- NaCuPuS3 (sodium copper plutonium sulfide) (space group Cmcm, no. 63): DFT-r2SCAN average electron effective mass 7.40 m_e